First-principles data

Compound, Space group, Case, Method, Remark, Result
Ca₂Y₂AgAuTe₆, Amm2, "+2% (001) biaxial strain, out-of-plane dimension fixed", r²SCAN, doubtful, mean electronic relative permittivity 8.655; long-wavelength refractive index (mean over directions) 2.942
chalcopyrite MgSiAs₂, I-42d, P = 1 GPa, PBEsol, doubtful, mean electronic relative permittivity 10.21; long-wavelength refractive index (mean over directions) 3.195
RbKNaRhH6, P3m1, -, PBEsol, -, mean electronic relative permittivity 2.908; long-wavelength refractive index (mean over directions) 1.705; birefringence (extraordinary less ordinary index) -0.038
Mg3ZnGe2O8, R-3m, -, r²SCAN, -, mean electronic relative permittivity 3.404; long-wavelength refractive index (mean over directions) 1.845; birefringence (extraordinary less ordinary index) -0.034
K2TeI6, Fm-3m, -, LDA, -, mean electronic relative permittivity 5.597; long-wavelength refractive index (mean over directions) 2.366; birefringence (extraordinary less ordinary index) 0.000
Rb2InBr5, P4/mmm, -, PBEsol, -, mean electronic relative permittivity 3.115; long-wavelength refractive index (mean over directions) 1.765
AlHI, Immm, -, PBEsol, doubtful, mean electronic relative permittivity 11.47; long-wavelength refractive index (mean over directions) 3.386
CdZn7S4Se4, P3m1, -, PBEsol, doubtful, mean electronic relative permittivity 6.872; mean lattice thermal conductivity at 300 K 6.053 W/(m K); lattice thermal conductivity across the c axis at 300 K 6.765 W/(m K); lattice thermal conductivity along the c axis at 300 K 4.627 W/(m K); mean lattice thermal conductivity at 300 K with a single isotope of each element 6.252 W/(m K); long-wavelength refractive index (mean over directions) 2.621